{"formula": "orthorhombic Hf3VCN3", "sg": "#38", "case": "shear strain of +1.5% between the [010] and [001] directions", "xc": "DFT-LDA", "N(E) within ~0.2 eV of E_F [states/eV per atom]": 0.431, "spin polarization near the Fermi level [%]": 3.09, "largest local magnetic moment (spin contribution) [μ_B]": 0.179}
{"formula": "VReS2Te2", "sg": "P-6m2", "case": "on the lattice of MoReS2Te2", "xc": "rev-vdW-DF2", "N(E) within ~0.2 eV of E_F [states/eV per atom]": 0.646, "spin polarization near the Fermi level [%]": -17.00, "largest local magnetic moment (spin contribution) [μ_B]": 0.773}
{"formula": "A15 Zr3Sn", "xc": "r²SCAN", "N(E) within ~0.2 eV of E_F [states/eV per atom]": 1.278}
{"formula": "L12 CuPt3", "sg": "#221", "case": "shear strain of +1.2% between the [110] and [001] directions", "xc": "GGA-PBE", "N(E) within ~0.2 eV of E_F [states/eV per atom]": 0.857, "strain energy [meV per atom]": 0.654, "shear stress τ [GPa]": 1.187}
{"formula": "orthorhombic SnCdSeTe", "sg": "#25", "xc": "r²SCAN", "N(E) within ~0.2 eV of E_F [states/eV per atom]": 0.113}
{"formula": "MgCrPBr", "sg": "Pmm2", "case": "+1.5% shear strain between [010] and [001]", "xc": "DFT-LDA", "N(E) within ~0.2 eV of E_F [states/eV per atom]": 0.372, "average v_F [10⁵ m/s]": 3.061, "spin polarization near the Fermi level [%]": 99.73, "largest local magnetic moment (spin contribution) [μ_B]": 3.592, "strain energy [meV per atom]": 0.228, "shear stress τ [GPa]": 0.206}
{"formula": "tetragonal KNa3In2Al2", "sg": "#115", "case": "+1% [110] uniaxial strain, lateral dimensions fixed", "xc": "GGA-PBEsol", "N(E) within ~0.2 eV of E_F [states/eV per atom]": 0.203, "strain energy [meV per atom]": 0.213, "σ (uniaxial, tension positive) [GPa]": 0.436}
{"formula": "orthorhombic Sn2PbSi5", "sg": "#35", "xc": "r²SCAN", "N(E) within ~0.2 eV of E_F [states/eV per atom]": 0.050}
{"formula": "MoSiC2", "sg": "P63mc", "case": "-1% biaxial strain in the (0001) plane", "xc": "GGA-PBEsol", "N(E) within ~0.2 eV of E_F [states/eV per atom]": 0.376, "strain energy [meV per atom]": 3.457, "average in-plane stress (tensile positive) [GPa]": -4.676}
{"formula": "ZrRuSi", "sg": "P-62m", "case": "at 3 GPa", "xc": "GGA-PBEsol", "N(E) within ~0.2 eV of E_F [states/eV per atom]": 0.436}
{"formula": "RuPt", "sg": "P-6m2", "case": "+3% biaxial strain in the (11-20) plane, other dimensions held", "xc": "DFT-LDA", "N(E) within ~0.2 eV of E_F [states/eV per atom]": 1.557, "average v_F [10⁵ m/s]": 3.308}
{"formula": "orthorhombic Zn2SSe", "sg": "#38", "case": "in the unit cell of Sn2SSe", "xc": "rev-vdW-DF2", "remark": "doubtful", "N(E) within ~0.2 eV of E_F [states/eV per atom]": 0.036}
{"formula": "trigonal Ba2TiVS6", "sg": "#164", "case": "-2% equibiaxial strain in (0001)", "xc": "r²SCAN", "remark": "doubtful", "N(E) within ~0.2 eV of E_F [states/eV per atom]": 0.248, "spin polarization near the Fermi level [%]": 47.52}
{"formula": "rhombohedral InB4N5", "sg": "#160", "xc": "r²SCAN", "N(E) within ~0.2 eV of E_F [states/eV per atom]": 0.161}
{"formula": "tetragonal Mn2NiGaN", "sg": "#123", "case": "shear strain of +1.8% between the [001] and [100] directions", "xc": "DFT-LDA", "N(E) within ~0.2 eV of E_F [states/eV per atom]": 0.586, "spin polarization near the Fermi level [%]": -5.07, "largest local magnetic moment (spin contribution) [μ_B]": 1.393, "strain energy [meV per atom]": 0.806, "shear stress τ [GPa]": 1.326}
{"formula": "AlB2-type HfB2", "sg": "P6/mmm", "case": "+1.6% uniaxial strain along [0001]", "xc": "GGA-PBEsol", "N(E) within ~0.2 eV of E_F [states/eV per atom]": 0.099, "strain energy [meV per atom]": 3.019, "σ (uniaxial, tension positive) [GPa]": 6.449}